an O vacancy near the interface of GeO2 on Ge(111), 3.6 Å into the amorphous GeO2 from interface 1, at a site bonded to 2 Ge by HSE06 hybrid DFT (remark: one site in one model; one charge is only metastable; this method missed its lab check) → vertical CTL (-2 → -1) referenced to the Ge VBM -0.07 eV, E(q = -1, geometry of q = -2) − E(q = -1, relaxed geometry) 1.26 eV, mass-weighted atomic displacement on charge capture or emission, ΔQ (-1/-2) 14.9 amu^½ Å